DD-RSH-CAM with spin-orbit coupling gives LiBaSb (P-6m2) a computed E_g of 1.2 eV.
DD-r²SCANH with spin-orbit coupling gives Li3Ta2VO9 (P3c1) a computed E_g of 4.3 eV.
r²SCAN+rVV10 predicts that Y2NbO4N (Pnma) has a computed E_g of 3.0 eV.
r²SCAN+D4 predicts that PSeBr (P21/c) has a computed E_g of 2.0 eV.
GW (G₀W₀@HSE06) predicts that Ta2H7SiAs3O18 (P1) (start: HSE06) has a computed E_g of 7.0 eV.
DFT-r2SCAN gives Mg4Rh3Sb (Im-3m) a computed E_g of 0.0 eV.
DFT-HSE06 predicts that KLaCd2O4 (P-3m1) has a computed E_g of 2.6 eV.
DFT-HSE06 gives Na2AuSb (R3m) a computed E_g of 0.0 eV.